Compound, Symmetry, System, experiment, Method, Remark, Result
S2 Sn1, No. 122, -, S2 Sn1 (P-3m1): formation enthalpy -40 kcal/mol (298 K), PBE+D3(BJ), -, enthalpy of formation -0.42 eV atom⁻¹
Hf2AgCd, P4mm, +3% biaxial strain in the (001) plane, -, PET-OMAD-S (machine-learned potential), without LO-TO splitting, highest optical phonon frequency at Γ 156 cm^-1
wurtzite InSb, -, -, InSb (F-43m): formation enthalpy -7.44 kcal/mol (298 K), r2SCAN meta-GGA, doubtful: it includes the strain energy of another functional's geometry, enthalpy of formation -0.23 eV atom⁻¹
ordered ZnS0.5Se0.5, No. 156, -, -, DFT (PBE), -, hole effective mass mh* harmonically averaged over directions 0.379 m0